Calculated properties

compound; symmetry; system; functional; remark; result
In₆P₂As₃Sb; Pmm2; -; DFT (r2SCAN); -; bulk elastic modulus 57 GPa
Zr₃Au₂Al; Fd3̄m; lithium-for-gold substitution, 1-in-8 replacement; vdW-DF2; doubtful; "net spin magnetic moment per cell 0.458 Bohr magnetons; maximum local spin moment 0.053 Bohr magnetons"
Sc₁₀In₃Sb₃; P6̄2m; -; DFT (r2SCAN); -; N(E) within ~0.4 eV of E_F 0.727 states/eV per atom
CsRb4Br5; Immm; Ba substituting for Rb (site 2 of 2), 1 in 12; hybrid DFT (HSE06); doubtful: it includes the strain energy of another functional's geometry; substitutional energy 0.71 eV
Mg₃La₃Cu₃As₅P; P31m; -; DFT (r2SCAN); -; "orientationally averaged effective hole mass (harmonic average) 0.373 mₑ; alloy formation enthalpy from the P3m1 parent compounds MgLaCuP₂ and MgLaCuAs₂ 4.593 meV per atom"
K₂TiBrCl₅; I4mm; -; DFT (r2SCAN); doubtful; orientationally averaged effective hole mass (harmonic average) 1.178 mₑ
calcium molybdate(110) surface; I4₁/amd; film 10.4 angstroms in thickness; hybrid DFT (HSE06); -; EA 3.43 eV
CrZrTaC3; Imm2; -; HSEsol; -; "N(E) within ~0.2 eV of E_F 0.129 states/eV per atom; electron spin polarization in an energy window around E_F 12.27 %; maximum local spin moment 2.578 Bohr magnetons"
NbRh₂Al(110) surface; P4/mmm; film 6.1 angstroms in thickness; DFT (LDA); -; workfunction 4.81 eV
MgCu2SiSe4; Pmn21; Sn substituting for Se (site 1 of 3), 12.5% Sn; DFT (r2SCAN); -; calculated energy of the lowest unoccupied state relative to the highest occupied state 0.000 eV
TiTaNi2AlSi3; Pmm2; -; DFT-PBEsol; -; "N(E) within ~0.4 eV of E_F 0.591 states/eV per atom; G_Hill 85.39 GPa; modulus of elasticity (Hill average) 219.7 GPa; maximum zone-centre vibrational frequency of the computational cell 410.2 1/cm; polycrystalline Poisson's ratio ν (Hill average) 0.286; polycrystalline P-wave velocity 6.326 km/s"
B4As3P; P63mc; -; hybrid DFT (HSE06); -; volume per atom 13.0 Å^3/atom
Ba₂Zn(110) surface; I4/mmm; film 5.7 angstroms in thickness; hybrid DFT (HSE06); doubtful: it includes the strain energy of another functional's geometry; specific surface energy 0.35 J/m2
KTlLiRhF₆; F4̄3m; -; hybrid DFT (HSE06); -; ΔE_f -2.36 eV atom⁻¹
BaCaPb; Pnma; (100) surface, 8.8 Å film; DFT-PBEsol; doubtful: the cell's symmetry or starting geometry may have kept it from a lower structure; specific surface energy 0.80 J/m2
TaPt; P4/mmm; -; DFT (LDA); doubtful: it includes the strain energy of another functional's geometry; ΔE_f -0.67 eV atom⁻¹
MgZrPtPd; F4̄3m; neutral palladium antisite on the zirconium site, 32-atom cell, μ_i = μ_i(pure element); DFT (r2SCAN); -; formation energy 1.33 eV
Ti₃B₄; C2/m; -; DFT (r2SCAN); -; N(E) within ~0.4 eV of E_F 0.365 states/eV per atom
PdCu₂Ag₆; Immm; -; DFT-PBEsol; -; ΔE_f 0.03 eV atom⁻¹
Zn₂AlGa₃Se₄S₄; P222; -; hybrid DFT (HSE06); doubtful: it includes the strain energy of another functional's geometry; alloy formation enthalpy from the P4̄2m parent compounds ZnGa₂Se₂S₂ and ZnAl₂Se₂S₂ -8.697 meV per atom
Li₄Cl₃Br; Pm3̄m; neutral chlorine antisite on the bromine site, supercell of 32 atoms; hybrid DFT (HSE06); -; "calculated largest energy gap near the Fermi level 7.396 eV; calculated energy of the lowest unoccupied state relative to the highest occupied state 7.396 eV"
AgSeO3; P21/m; sheet, 1 layer; optB86b-vdW; -; calculated energy band gap 0.00 eV
Cd₂HgSeTe₂; Cm; -; hybrid DFT (HSE06); -; "calculated largest energy gap near the Fermi level 0.837 eV; calculated energy of the lowest unoccupied state relative to the highest occupied state 0.837 eV"
rock-salt scandium mononitride; -; -; LDA (VWN); -; N(E) within ~0.4 eV of E_F 0.044 states/eV per atom
In₃GaAl₂As₅P; Cm; -; DFT (r2SCAN); -; conduction-band effective mass 0.08 mₑ
SnPt₂O₆; -; neutral platinum-site vacancy in a sheet, 27-atom cell, μ_i = μ_i(pure element); SevenNet-0 (machine-learned potential); -; formation energy 3.37 eV
NbW₂C₃; P6̄m2; sulfur-for-carbon substitution (next to 6 W), 1-in-12 replacement; hybrid DFT (HSE06); -; substitutional energy -0.14 eV
CoNi2Al2; I4/mmm; (001) surface, 7.2 Å film; hybrid DFT (HSE06); doubtful: it includes the strain energy of another functional's geometry; specific surface energy 2.22 J/m2
In₃GaAl₄Sb₃As₅; Pm; -; DFT (r2SCAN); -; "orientationally averaged effective hole mass (harmonic average) 0.141 mₑ; alloy formation enthalpy from the Pm parent compounds In₃GaAl₄Sb₈ and In₃GaAl₄As₈ 22.31 meV per atom"
Sc2Pd5Al; Pbam; W substituting for Sc, 1 in 8; HSE12; -; N(E) within ~0.4 eV of E_F 0.431 states/eV per atom
Ba₂Pd₃Ga₄Sn; C222; potassium-for-barium substitution, 1-in-6 replacement; AM05; -; N(E) within ~0.4 eV of E_F 0.487 states/eV per atom
chalcopyrite copper indium sulfide; -; tungsten-for-indium substitution, 1-in-10 replacement; DFT (r2SCAN); -; "net spin magnetic moment per cell 1.074 Bohr magnetons; maximum local spin moment 0.605 Bohr magnetons"